Simulation summary

optB88-vdW//rev-vdW-DF2 predicts that cubic TiF<sub>3</sub> (remark: open d shells are described poorly without a U; only collinear orders in a small cell were searched) has a net magnetic moment per f.u. of 1 μB and a maximum local magnetic moment of 0.92 μB.
optB88-vdW//rev-vdW-DF2 predicts that RhF<sub>5</sub> in P2<sub>1</sub>/c, #14 (remark: open d shells are described poorly without a U; only collinear orders in a small cell were searched) has a net magnetic moment per f.u. of 2 μB and a maximum local magnetic moment of 1.11 μB.